Compound  Case  Method  Remark  Molybdenum 3d5/2 electron binding energy below the Fermi level after calibration against a single experimental peak [eV]  Mo 3d5/2 binding energy shift relative to the substrate peak [eV]
Mo(110), with half a layer of O in threefold hollows (2×1)  surface Mo atom (bonded to 2 O and 10 Mo, and to Cl of the adsorbate; 1.1 Å below the adsorbate-free surface's top heavy atom; one of 2 alike) beside reacted MoCl5 (split into Cl4Mo (on Mo and O) and Cl (on Mo)), coverage 0.89 per nm²  PBEsol ΔSCF on r²SCAN+rVV10 geometries  its lab check passed, but had no case like this; other products may be lower  228.20  0.30